When the reaction Ta(CH3OH)(NH)* → Ta(NH)* + CH3OH* on N-terminated ε-TaN(10-11) is calculated with rev-vdW-DF2, the Ta-O distance in the transition state (breaking bond) is 2.93 Å, the magnitude of the transition state's imaginary frequency (rigid slab) is 101 cm-1, the net Bader charge on the adsorbate in the transition state is 0.45 e and the zero-point correction to the forward barrier is -0.04 eV.